Calculated properties

r²SCAN gives Ta3S2 (Aem2) a real part ε1 of the complex permittivity for 633 nm light of 12 and an imaginary relative permittivity (2nk) at 633 nm of 24.